We ran HSE06 on r2SCAN geometries on a Zn atom (bonded to 4 O; 2.77 Å from the defect) at an O vacancy with one H 2.6 Å away (charge -1; as H on metal; the missing O was bonded to 2 In and 2 Zn; the metals nearest to the vacant site are In at 1.6 Å, In at 1.9 Å, Zn at 2.6 Å, Zn at 2.7 Å and Zn at 2.9 Å) in amorphous multicomponent oxide with In, Ga and Zn cations in a mole ratio of 5:1:6 (remark: such values missed their lab check; a learned potential made the glass; it may ionize in a larger cell; metals trap two of the electrons, and in HSE06 such forms are almost never as stable as charge +1; the sign means little, as η is near 1) and found that its ⁶⁷Zn quadrupole coupling C_Q (eQV_zz/h) is -27.3 MHz.